Computed values

At the r²SCAN ΔSCF on r²SCAN+rVV10 geometries level, a surface Al atom (bonded to 3 N; 1.8 Å below the adsorbate-free surface's top heavy atom) beside intact adsorbed EtSH on AlN(0001) with a 3:4 ratio of adsorbed F to top-layer Al (areal coverage of 1.00 per square nanometer) (remark: its lab check passed, but had no case like this; the slab has an unscreened polarization field; the slab's own field lowers the top's lines by roughly 0.55 eV against the substrate's; its calibration, in a metal, may not carry over; a bond of the surface opens) shows a binding energy E<sub>b</sub> of the aluminum 2p3/2 level with respect to the vacuum level of the surface without adsorbates (calibrated to one measured line) of 80.78 eV.

According to r²SCAN ΔSCF on r²SCAN+rVV10 geometries, a surface Al atom (bonded to 4 O, and to Cl of the adsorbate; 1.0 Å below the adsorbate-free surface's top heavy atom) beside intact adsorbed ZrCl4 on bare amorphous Al2O3 (coverage 0.90 per nm²) (remark: its lab check passed, but had no case like this; one small patch, and a learned potential made the glass; its calibration, in a metal, may not carry over; at best metastable, as a reacted form is lower) has a binding energy E<sub>b</sub> of the aluminum 2p3/2 level with respect to the vacuum level of the surface without adsorbates (calibrated to one measured line) of 80.54 eV.